DyCoH6 [R-3m] | r2SCAN | atomic volume 7.3 Å³/atom
C8H12MnN2O4S [Pmc2_1, no. 26] | r2SCAN+rVV10 | atomic volume 9.2 Å³/atom
Bi3La8Sb3 [C2, no. 5] | r2SCAN+rVV10 | atomic volume 33.3 Å³/atom
Ca8In2Bi [C2/m] | r2SCAN | atomic volume 34.0 Å³/atom
AmO16Zr7 [P1, no. 1] | r2SCAN | atomic volume 12.1 Å³/atom
Au2Mg4Rh [R-3m, no. 166] | r2SCAN | atomic volume 18.2 Å³/atom
Rb3WF6 [P4/mnc] | r2SCAN+U | atomic volume 19.6 Å³/atom
As4Ni2Pd2Ti2Zr [Pm, no. 6] | r2SCAN | atomic volume 16.0 Å³/atom
CoO8RbRu2 [C2/m, no. 12] | r2SCAN+U | atomic volume 16.2 Å³/atom
FrI6Tl5 [C2/m, no. 12] | r2SCAN+rVV10 | atomic volume 44.6 Å³/atom
BaIr2Zn [R-3m] | r2SCAN | atomic volume 24.1 Å³/atom
AgAl2SiSr [Imm2, no. 44] | r2SCAN | atomic volume 20.8 Å³/atom